A nearest-neighbor Vac_P–Mg_Ga pair in zinc-blende GaP (F-43m) (charge -3, spin 1/2, about Cs symmetry, nucleus: P with 4 Ga at 2.35 to 2.51 Å, 2.51 Å from the atom with the most spin, mean of 2 alike) was studied in r2SCAN on HSE06 geometries (remark: the isotropic part lacks core polarization), where its A_iso(³¹P) equals 263 MHz and its dipolar ³¹P hyperfine coupling T (A∥ = A_iso + 2T) equals 22.5 MHz.